First-principles data

1. adsorbate-free Co(0001), surface Co atom (bonded to 9 Co, and to Hf of the adsorbate; 0.2 Å below the adsorbate-free surface's top heavy atom) beside intact adsorbed HfI4, surface concentration Γ = 1.19 nm⁻²: r2SCAN on r2SCAN+rVV10 geometries ground-state Bader charge of Co -0.36 e, Bader charge of Co with the core hole (hole charge included) -0.38 e, Co atomic spin moment (ground state) 1.37 μ_B, local spin magnetic moment on Co in the core-hole state 0.20 μ_B